First-principles data

ilmenite-type LiNbO3, (10-10) plane strained biaxially by -1.2% by DFT (PBEsol) (remark: doubtful) => harmonic mean of the directional hole effective masses 1.691 m0
orthorhombic LiGaS2 (Pca2_1) by DFT (PBE) (remark: doubtful) => harmonic mean of the directional hole effective masses 0.849 m0
tetragonal ordered Ge0.5Sn0.5O (P4mm) by rev-vdW-DF2 => harmonic mean of the directional hole effective masses 1.130 m0
Y2Sc3Al2InN8 (Pmm2), +1.8% shear strain between [100] and [010] by DFT (PBE) => harmonic mean of the directional hole effective masses 0.439 m0, ΔE vs. the undeformed cell 1.699 meV/atom, shear stress component 2.542 GPa
SrMg2P2 (P-3m1) by DFT (PBE) => harmonic mean of the directional hole effective masses 0.344 m0
monoclinic YSc2In2N5 (Cm), (001) plane strained biaxially by -1% by DFT (PBEsol) => harmonic mean of the directional hole effective masses 0.479 m0, ΔE vs. the undeformed cell 3.040 meV/atom, direction-averaged in-plane stress σip (positive for tension) -3.811 GPa
MgZn4S5 (R3m), at 4 GPa by BLYP => harmonic mean of the directional hole effective masses 0.450 m0
trigonal ordered Ge0.125Si0.875C (P3m1) by DFT (PBE) => harmonic mean of the directional hole effective masses 0.616 m0
tetragonal TiSiO4 (I-4), (110) plane strained biaxially by +0.5% by DFT (PBE) (remark: doubtful) => harmonic mean of the directional hole effective masses 1.652 m0
K3BiCl6 (Fm-3m) by r2SCAN meta-GGA => harmonic mean of the directional hole effective masses 1.638 m0
rhombohedral Al6MoO12 (R-3), shear strain of +3.38% between the [11-20] and [1-100] directions by r2SCAN meta-GGA (remark: doubtful) => harmonic mean of the directional hole effective masses 1.010 m0
monoclinic Y2ScInN4 (P2/m), ε_biax = -2.4% in the (001) plane, all other strains zero by DFT-LDA => harmonic mean of the directional hole effective masses 0.410 m0, ΔE vs. the undeformed cell 22.68 meV/atom, direction-averaged in-plane stress σip (positive for tension) -12.46 GPa
anatase-type ZrO2 by DFT (PBEsol) (remark: doubtful) => harmonic mean of the directional hole effective masses 1.182 m0
tetragonal KBiHf2O6 (P4/mmm) by DFT-LDA (remark: doubtful) => harmonic mean of the directional hole effective masses 1.736 m0
tetragonal RbCuTiN2 (P-4m2) by DFT (PBE) => harmonic mean of the directional hole effective masses 1.420 m0
tetragonal MgSnO2 (P4/nmm) by rev-vdW-DF2 => harmonic mean of the directional hole effective masses 0.723 m0